formula & space group & functional & electron effective mass [m₀] \\
\hline
Ce2H4Se & R-3m & DFT (r2SCAN) & 7.40 \\
Rb4CmF10 & P-1 & DFT (r2SCAN) & 34.00 \\
K2NaNiF6 & I4/mmm & r2SCAN+U & 4.50 \\
CsRbBiF₆ & P3̄1c, trigonal & DFT (r2SCAN) & 28.00 \\